We ran r2SCAN-D4//ωB97X-D3(BJ) on the gas-phase dissociative ionization e⁻ + ReOCl → ReCl⁺ + O + 2 e⁻ (remark: not checked against measurements; includes a large, rough spin-orbit shift) and found that its 0 K thermochemical limit for the reaction is 14.79 eV.
We ran PBE0-D3(BJ)//ωB97X-D3(BJ) on the electron-induced loss of a singly charged fluorine cation from gas-phase InFI leaving neutral InI and 2 free electrons (remark: not checked against measurements) and found that its 0 K thermochemical limit for the reaction is 20.27 eV.
When the gas-phase dissociative ionization e⁻ + IrI(CO)3 → IrI(CO)2⁺ + CO + 2 e⁻ is calculated with r2SCAN-D4//ωB97X-D3(BJ) (remark: not checked against measurements), the 0 K thermochemical limit for the reaction is 10.62 eV.
We ran CCSD(T)//ωB97X-D3(BJ) on electron-impact cracking of BiBr2 gas to BiBr⁺ + Br + 2e⁻ (remark: not checked against measurements) and found that its 0 K thermochemical limit for the reaction is 10.18 eV.
When the gas-phase dissociative electron attachment e⁻ + PMe2(NEt2) → PMe2⁻ + NEt2 is calculated with r2SCAN-D4//ωB97X-D3(BJ) (remark: not checked against measurements), the 0 K thermochemical limit for the reaction is 2.11 eV.
When the gas-phase dissociative ionization e⁻ + Co(CO)2(NO)(NCMe) → Co(CO)2(NO)⁺ + MeCN + 2 e⁻ (NCMe: acetonitrile) is calculated with B2GP-PLYP-D3(BJ)//ωB97X-D3(BJ) (remark: not checked against measurements), the 0 K thermochemical limit for the reaction is 8.39 eV.
We ran ωB97M-V//ωB97X-D3(BJ) on the gas-phase dissociative electron attachment e⁻ + AlCl3(NCMe) → AlCl2(NCMe) + Cl⁻ (NCMe: acetonitrile) (remark: not checked against measurements) and found that its 0 K thermochemical limit for the reaction is 1.85 eV.
We ran r2SCAN-D4//ωB97X-D3(BJ) on the As(SiH3)2⁺ (isomerized) + SiH3 + 2e⁻ channel in electron-impact ionization of gas-phase As(SiH3)3 (remark: not checked against measurements) and found that its 0 K thermochemical limit for the reaction is 10.74 eV.